DFT results

r2SCAN-D4/SMD//B3LYP-D4 predicts that OH⁻ attack on an Y(OH)F(H₂O)-OY(OH)₂(H₂O) cluster representing Y₂O₃ with Y–O bond rupture in aqueous medium (1 M etchant, +3 explicit H2O, hydrolytic cleavage) (remark: this method missed its lab check; includes the metal's uptake of water; the metal may hold too few waters; forms with a further bridge, which can be much lower, were left out) has a Gibbs energy of the reactant complex relative to the separated reactants (25 °C) of -86.9 kJ/mol, a Gibbs energy of the transition state relative to the separated reactants (Y-O breaks, 25 °C) of -52.5 kJ/mol and a Gibbs energy of the product complex relative to the separated reactants (25 °C) of -54.6 kJ/mol.